Task: estimate the r2SCAN result for Y2AuGe (yttrium gold germanide) [Amm2].
Answer: crystal density 7.82 g/cm³, ΔE vs. competing phases -10 meV atom⁻¹, cohesive energy 4.88 eV/atom and total density of states (TDOS) at EF 0.31 per eV per atom

Q: What does r2SCAN give for ZrV5C6 [C2/m]?
A: The crystal density is 6.03 g/cm³, the ΔE vs. competing phases is 153 meV atom⁻¹, the cohesive energy is 6.75 eV/atom and the total density of states (TDOS) at EF is 0.54 per eV per atom.

Q: What does PBEsol give for intermetallic RhPd2 [I4/mmm]?
A: The crystal density is 12.28 g/cm³, the ΔE vs. competing phases is 78 meV atom⁻¹ and the total density of states (TDOS) at EF is 2.01 per eV per atom.

Task: estimate the r2SCAN result for calcite-type scandium orthoborate.
Answer: crystal density 3.44 g/cm³, ΔE vs. competing phases -18 meV atom⁻¹ and cohesive energy 7.02 eV/atom
In the lab, it shows a density of 3.45 g/cm³ (calcite type).